trigonal WMoPtAl9 (space group No. 149), neutral v_Al (site 3 of 4), 36-atom simulation cell, with respect to the elemental phases / DFT-PBEsol / formation enthalpy: 1.85 eV
monoclinic InGa3B2As6 (space group No. 6) / DFT-r2SCAN / DOS within ~0.4 eV of EF: 0.032 states/eV per atom
trigonal LaIrSb (space group No. 157), neutral v_Sb, simulation box of 27 atoms / DFT-r2SCAN / average displacement of first-nearest-neighbor atoms away from the defect site: 0.302 Å / maximum host-atom displacement: 0.358 Å
monoclinic HfCr3Zn2N2 (space group No. 8) / DFT-r2SCAN / formation energy: -0.44 eV per atom
cubic TiWMoAl (space group No. 216), (110) surface, t_film = 8.8 Å / rev-vdW-DF2 / DOS within ~0.2 eV of EF: 0.749 states/eV per atom
TlGeVCl6 (space group P312) / DFT-HSE06 (remark: doubtful) / theoretical widest band gap in the vicinity of the Fermi level: 1.845 eV
MoVTe4 (space group P-3m1) / DFT-HSE06 / theoretical widest band gap in the vicinity of the Fermi level: 0.453 eV / theoretical energy of the lowest unoccupied state relative to the highest occupied state: 0.453 eV / maximum spin magnetic moment on a single atom: 1.490 μB
Ni6Zn2Ge, (10-10)-oriented slab, thickness t ≈ 12 Å (ordered-cell indices), Pd substitution at the outermost Ni sites / DFT-PBEsol / average nearest-neighbor distance: 2.410 Å / height difference Δz between the highest and lowest atoms: 10.33 Å / nearest-neighbor distance between a substituted site and the rest of the film: 2.562 Å
tetragonal CdHg2Zn2Se5 (space group No. 119), (100) surface, t_film = 8.3 Å / r²SCAN+D4 / surface energy: 0.37 J/m²
trigonal LiGaPb2O6 (space group No. 162), Sb_Pb, site fraction 1/6 / DFT-PBEsol / mean dopant-site bond length (CN = 6): 2.000 Å / atomic volume change ΔΩ/Ω0: 4.033 %
orthorhombic Ir3CoSi2 (space group No. 26) / DFT-HSE06 / DOS within ~0.4 eV of EF: 0.355 states/eV per atom / degree of spin polarisation around EF: 15.83 % / maximum spin magnetic moment on a single atom: 1.644 μB
rhombohedral Rh3InGaS2 (space group No. 166) / DFT-r2SCAN / elastic constant C33: 202.9 GPa / elastic constant C44: 42.24 GPa / Poisson's ratio νH in the Hill approximation: 0.305 / longitudinal acoustic velocity (polycrystalline average): 4.977 km/s / transverse sound velocity vt of the polycrystalline aggregate: 2.634 km/s / Debye temperature from elastic constants: 341.4 K